Simulation summary

| Crystal | Space group | Theory | States at the Fermi level [per eV per atom] |
|---|---|---|---|
| NbCr2Si6 | C222 | r²SCAN | 0.14 |